Computed values

Formula & System & Theory & Remark & Total energy of the corresponding bulk phase relative to the bulk m-phase (P21/c) [meV per cation] \\
\hline
7-cation-layer unsupported (100) slab of polar Pmn2_1 HfO₂ & indexing cell: 3.4 × 5.1 × 3.8 Å, adsorbates: none & r2SCAN+rVV10 & not checked against measurements & 109.9 \\
free-standing (111) slab of polar orthorhombic (Pca21) ZrO₂ with 6 cation layers & bulk P ∥ c, clean slab & one-shot HSE06 on r2SCAN+rVV10 orbitals and geometries & not checked against measurements & 62.4 \\
t-Hf₀.₅Zr₀.₅O₂ (001) slab in vacuum (P42/nmc, 6 cation layers) & alternating Hf/Zr planes, NH replacing O at a coverage of 2 per 26 Å² per side, indexed to a 3.6 × 3.6 × 5.2 Å cell & HSE06 on r2SCAN+rVV10 geometries & not checked against measurements & 124.3 \\